Calculated properties

At the DFT-PBEsol level, KSbS2 (P-3m1) shows an elastic tensor component C13 of 24.41 GPa, an elastic tensor component C33 of 77.01 GPa, an elastic tensor component C44 of 21.81 GPa, a Poisson's ratio (Hill) of 0.272, a longitudinal sound velocity vl (polycrystalline) of 4.507 km s⁻¹ and a polycrystalline transverse sound velocity of 2.522 km s⁻¹.

At the DFT-PBEsol level, In3Al4P7 (R3m) shows an elastic tensor component C13 of 43.23 GPa, an elastic tensor component C33 of 147.6 GPa, an elastic tensor component C44 of 34.05 GPa, a Poisson's ratio (Hill) of 0.285, a theoretical Vickers hardness (Hv, empirical model) of 5.869 GPa and a longitudinal sound velocity vl (polycrystalline) of 6.046 km s⁻¹.

According to DFT (LDA), CsRb2Br3 (P-3m1) has an elastic tensor component C13 of 16.47 GPa, an elastic tensor component C33 of 22.97 GPa, an elastic tensor component C44 of 15.15 GPa, a Poisson's ratio (Hill) of 0.321, a longitudinal sound velocity vl (polycrystalline) of 2.727 km s⁻¹ and a polycrystalline transverse sound velocity of 1.400 km s⁻¹.

At the DFT-PBEsol level, tetragonal GaNiTa (No. 107) shows an elastic tensor component C13 of 165.5 GPa, an elastic tensor component C33 of 246.7 GPa, an elastic tensor component C44 of 120.8 GPa, a direction-averaged ωp of 4.964 eV, an ωp (basal plane) of 4.912 eV and a c-axis unscreened plasma energy of 5.067 eV.

At the DFT-r2SCAN level, TiRuPtAl (P4mm) shows an elastic tensor component C13 of 139.0 GPa, an elastic tensor component C33 of 407.4 GPa, an elastic tensor component C44 of 93.11 GPa, a Poisson's ratio (Hill) of 0.316, a longitudinal sound velocity vl (polycrystalline) of 5.646 km s⁻¹ and a polycrystalline transverse sound velocity of 2.927 km s⁻¹.

According to DFT-PBEsol, trigonal CdSrSbH (No. 156) has an elastic tensor component C13 of 23.26 GPa, an elastic tensor component C33 of 47.21 GPa, an elastic tensor component C44 of 28.30 GPa, a Poisson's ratio (Hill) of 0.253, a longitudinal sound velocity vl (polycrystalline) of 3.598 km s⁻¹ and a polycrystalline transverse sound velocity of 2.068 km s⁻¹.

According to DFT-HSE06, TaZnGaMg (I-4m2) has an elastic tensor component C13 of 95.13 GPa, an elastic tensor component C33 of 141.6 GPa, an elastic tensor component C44 of 64.15 GPa, a Poisson's ratio (Hill) of 0.295, a longitudinal sound velocity vl (polycrystalline) of 4.547 km s⁻¹ and a polycrystalline transverse sound velocity of 2.451 km s⁻¹.

According to DFT-PBEsol, tetragonal Co₂LaSiAs (No. 107) has an elastic tensor component C13 of 96.84 GPa, an elastic tensor component C33 of 162.6 GPa, an elastic tensor component C44 of 97.12 GPa, a largest on-site spin moment of 0.614 Bohr magnetons, a Poisson's ratio (Hill) of 0.258 and a longitudinal sound velocity vl (polycrystalline) of 5.495 km s⁻¹.

At the DFT (LDA) level, hexagonal ordered W₀.₂₅Mo₀.₇₅S₂ (No. 187) shows an elastic tensor component C13 of 13.28 GPa, an elastic tensor component C33 of 65.23 GPa, an elastic tensor component C44 of 24.37 GPa and a Poisson's ratio (Hill) of 0.200.

At the DFT-r2SCAN level, In3AsO4 (P63) shows an elastic tensor component C13 of 9.72 GPa, an elastic tensor component C33 of 43.27 GPa, an elastic tensor component C44 of 16.52 GPa, a Poisson's ratio (Hill) of 0.172, a longitudinal sound velocity vl (polycrystalline) of 2.498 km s⁻¹ and a polycrystalline transverse sound velocity of 1.572 km s⁻¹.

According to DFT-PBEsol, tetragonal ordered LiIn₀.₅Ga₀.₅O₂ (No. 82) has an elastic tensor component C13 of 74.89 GPa, an elastic tensor component C33 of 123.9 GPa, an elastic tensor component C44 of 57.16 GPa, a Poisson's ratio (Hill) of 0.320, a longitudinal sound velocity vl (polycrystalline) of 5.232 km s⁻¹ and a polycrystalline transverse sound velocity of 2.691 km s⁻¹.

According to DFT-HSE06, tetragonal In₂CuZr (No. 123) has an elastic tensor component C13 of 66.57 GPa, an elastic tensor component C33 of 167.1 GPa, an elastic tensor component C44 of 67.55 GPa, a Poisson's ratio (Hill) of 0.252, a longitudinal sound velocity vl (polycrystalline) of 4.629 km s⁻¹ and a polycrystalline transverse sound velocity of 2.665 km s⁻¹.

According to rev-vdW-DF2, rhombohedral TaAg₃SSe₃ (No. 160) has an elastic tensor component C13 of 18.27 GPa, an elastic tensor component C33 of 32.18 GPa, an elastic tensor component C44 of 13.65 GPa, a Poisson's ratio (Hill) of 0.318, a longitudinal sound velocity vl (polycrystalline) of 2.481 km s⁻¹ and a polycrystalline transverse sound velocity of 1.281 km s⁻¹.

At the DFT-HSE06 level, tetragonal SnGaMg₂ (No. 139) shows an elastic tensor component C13 of 35.02 GPa, an elastic tensor component C33 of 90.46 GPa, an elastic tensor component C44 of 11.04 GPa, a Poisson's ratio (Hill) of 0.376, a longitudinal sound velocity vl (polycrystalline) of 3.758 km s⁻¹ and a polycrystalline transverse sound velocity of 1.677 km s⁻¹.

According to vdW-DF-cx, Ba2SrSb2 (P-3m1) has an elastic tensor component C13 of 20.23 GPa, an elastic tensor component C33 of 44.17 GPa, an elastic tensor component C44 of 15.12 GPa, a Poisson's ratio (Hill) of 0.338, a longitudinal sound velocity vl (polycrystalline) of 3.057 km s⁻¹ and a polycrystalline transverse sound velocity of 1.512 km s⁻¹.

At the DFT (LDA) level, trigonal WPtSrO₆ (No. 149) shows an elastic tensor component C13 of 79.15 GPa, an elastic tensor component C33 of 104.5 GPa, an elastic tensor component C44 of 44.64 GPa, a Poisson's ratio (Hill) of 0.337, a longitudinal sound velocity vl (polycrystalline) of 4.613 km s⁻¹ and a polycrystalline transverse sound velocity of 2.287 km s⁻¹.

At the SG4 level, tetragonal GaZn₂AgTe₄ (No. 121) shows an elastic tensor component C13 of 41.18 GPa, an elastic tensor component C33 of 65.38 GPa, an elastic tensor component C44 of 26.99 GPa, a Poisson's ratio (Hill) of 0.323, a longitudinal sound velocity vl (polycrystalline) of 3.597 km s⁻¹ and a polycrystalline transverse sound velocity of 1.841 km s⁻¹.

According to DFT-PBEsol, tetragonal Al₃CuAs₂Se₂ (No. 115) has an elastic tensor component C13 of 57.34 GPa, an elastic tensor component C33 of 100.4 GPa, an elastic tensor component C44 of 42.98 GPa, a Poisson's ratio (Hill) of 0.300, a longitudinal sound velocity vl (polycrystalline) of 5.251 km s⁻¹ and a polycrystalline transverse sound velocity of 2.804 km s⁻¹.

According to DFT-PBEsol, tetragonal CdCaRb₂As₂ (No. 115) has an elastic tensor component C13 of 14.88 GPa, an elastic tensor component C33 of 37.27 GPa, an elastic tensor component C44 of 10.17 GPa, a Poisson's ratio (Hill) of 0.256, a longitudinal sound velocity vl (polycrystalline) of 3.255 km s⁻¹ and a polycrystalline transverse sound velocity of 1.865 km s⁻¹.

According to DFT-PBEsol, tetragonal ordered Ga₂CS₀.₅Se₀.₅ (No. 82) has an elastic tensor component C13 of 81.25 GPa, an elastic tensor component C33 of 160.5 GPa, an elastic tensor component C44 of 85.75 GPa, a longitudinal sound velocity vl (polycrystalline) of 6.020 km s⁻¹, a polycrystalline transverse sound velocity of 3.455 km s⁻¹ and a θD from elastic constants of 451.2 K.

According to rVV10, trigonal VZr₂Se₃Te₃ (No. 156) has an elastic tensor component C13 of 15.76 GPa, an elastic tensor component C33 of 41.76 GPa, an elastic tensor component C44 of 13.51 GPa, a largest on-site spin moment of 1.396 Bohr magnetons and a Poisson's ratio (Hill) of 0.264.

At the DFT-PBEsol level, trigonal InSrO₆I (No. 149) shows an elastic tensor component C13 of 49.27 GPa, an elastic tensor component C33 of 92.81 GPa, an elastic tensor component C44 of 37.35 GPa, a Poisson's ratio (Hill) of 0.303, a longitudinal sound velocity vl (polycrystalline) of 5.141 km s⁻¹ and a polycrystalline transverse sound velocity of 2.732 km s⁻¹.

According to DFT-PBEsol, trigonal Mg₃Be₃S₅Te (No. 156) has an elastic tensor component C13 of 39.46 GPa, an elastic tensor component C33 of 140.8 GPa, an elastic tensor component C44 of 17.26 GPa, a Poisson's ratio (Hill) of 0.329, a longitudinal sound velocity vl (polycrystalline) of 6.040 km s⁻¹ and a polycrystalline transverse sound velocity of 3.052 km s⁻¹.

According to DFT-PBEsol, tetragonal Co₂IrNb (No. 123) has an elastic tensor component C13 of 196.5 GPa, an elastic tensor component C33 of 434.8 GPa, an elastic tensor component C44 of 202.6 GPa, a direction-averaged ωp of 4.697 eV, an ωp (basal plane) of 4.482 eV and a c-axis unscreened plasma energy of 5.099 eV.